Calculated properties

At the r2SCAN level, BaMgAu2Ga2 (space group P-3m1, No. 164) shows a hyperbolic window width of 0.61 eV and an average interband contribution to Im(ε) in the 800–2500 nm range of 18. At the r2SCAN level, KBa4F10 (space group I4/m, No. 87) shows a magnetic ordering (Curie) temperature of 44 K, a magnetic transition temperature (MFA) of 59 K, an asymptotic Curie temperature of 59 K and a spin wave (SW) bandwidth WSW of 545 meV. According to r²SCAN+rVV10, Rb3InS3 (space group C2/m) has a band gap pressure coefficient of 94.7 meV/GPa, a computed bandgap volume deformation potential αV of -2.01 eV, a computed rate of change of the minimum vertical gap with the natural logarithm of volume of -1.96 eV and a K of 21.2 GPa. According to r²SCAN+rVV10, Y7BiSe5 (space group Cmcm, No. 63) has an atomic volume of 25.3 Å3/atom. According to r2SCAN, InTa3S6 (space group P63/mcm, No. 193) has an unsigned quadrupole coupling constant (QCC) of S of 3.54 MHz and a position of the highest-frequency peak in the sulfur NQR spectrum of 1.81 MHz. According to r²SCAN+rVV10, LiAu2Br5 (space group P1, No. 1) has a hole mass 17° off [1−10] of 0.55 mₑ, an effective mass of holes at 18° to the ab-plane normal of 4.9 mₑ and a hole mass 8° off [110] of 11 mₑ. According to r2SCAN, La2RuSn4 (space group Amm2, No. 38) has a density of states at the Fermi level of 0.72 per eV per atom. At the r²SCAN+rVV10 level, SnTe2 (space group P21/m, No. 11) shows a resistivity × MFP, worst axis of 326 ×10⁻¹⁶ Ω m².